| Compound | Space group | System | Theory | Remark | Highest Γ-point phonon frequency [cm^-1] |
|---|---|---|---|---|---|
| LuYTl2Te3S | Pm | on the lattice of LaYTl2Te3S | r²SCAN | without LO-TO splitting | 223 |
| In3GaTe2SeS | Cm | +4.5% shear deformation between [001] and [010] | rVV10 | without LO-TO splitting | 260 |
| Ag2ZnGeS4 | Pc | - | PBEsol | without LO-TO splitting | 376 |
| Ti3S | R-3c | - | PET-OMat-S (machine-learned potential) | without LO-TO splitting | 480 |
| gamma′-Ni3Al | Pm-3m | +1.6% biaxial strain parallel to (001) | AM05 | without LO-TO splitting | 347 |
| YTaAs | I4/mmm | - | PBEsol | without LO-TO splitting | 224 |
| AlPO4 | P2_1 | - | PBEsol | without LO-TO splitting | 1242 |
| Ti4C5 | I4/m | - | PBEsol | without LO-TO splitting | 615 |
| YRu2P2 | I4/mmm | +3.38% shear strain between [100] and [001] | HSEsol | without LO-TO splitting | 448 |
| L12 NbIr3 | - | at p = 2 GPa | HSE12 | without LO-TO splitting | 188 |
| Ruddlesden-Popper Ba2ZrO4 | - | -4.5% biaxial strain in (001), no Poisson relaxation | rigid-ion Morse (force field) | without LO-TO splitting | 1147 |
| Mn2RuC6As6 | P-31m | - | PBEsol | without LO-TO splitting | 1074 |